Task: estimate the r²SCAN+rVV10 result for CmTeI (Pmmn, orthorhombic).
Answer: bulk modulus 21 GPa

Task: estimate the r2SCAN result for Cu2SiS3 (Imm2, orthorhombic).
Answer: bulk modulus 89 GPa

Q: What does r²SCAN+rVV10 give for TeSeO6 (R-3)?
A: The bulk modulus is 137 GPa.

Task: estimate the r2SCAN result for TcTa2K3O8F (Cmmm, orthorhombic).
Answer: bulk modulus 171 GPa

Q: What does r2SCAN give for MnIr2B2 (P-3m1)?
A: The bulk modulus is 207 GPa.

Q: What does r²SCAN+U give for RuFeMn2O6 (R3, rhombohedral)?
A: The bulk modulus is 161 GPa.

Task: estimate the r2SCAN result for GaCrNb3N (P213, cubic).
Answer: bulk modulus 199 GPa

Task: estimate the r²SCAN+U result for Mo4Al2O9 (P-3c1, trigonal).
Answer: bulk modulus 212 GPa